PBEsol run on Sr4As2ClBr in P1 (remark: doubtful: it relaxed to a cell whose proportions differ from the given one's by over 8%) finished: mean electron effective mass = 0.41 m_e
PBEsol run on Cd2SeTe in P-4m2, +2% uniaxial strain along [100] finished: mean electron effective mass = 0.04 m_e
rVV10 run on C8H12N4 in #2, +2.4% axial strain in the [001] direction (remark: doubtful) finished: mean electron effective mass = 4.01 m_e
mTASK run on Pb5S2SeTe2 in #107 finished: mean electron effective mass = 0.91 m_e
r2SCAN+D3(BJ) run on C2H6Cl5TaTe in #36, at p = 4 GPa (remark: doubtful) finished: mean electron effective mass = 2.89 m_e
HSE06+D3 run on C2H6Mg in P21/c finished: mean electron effective mass = 0.47 m_e
r2SCAN+D4 run on SiH3F in #14 finished: mean electron effective mass = 0.87 m_e
rVV10 run on Sn6H16O4P2 in #2, ε_biax = +1.5% in the (100) plane, all other strains zero (remark: doubtful: it relaxed to a cell whose proportions differ from the given one's by over 8%) finished: mean electron effective mass = 0.54 m_e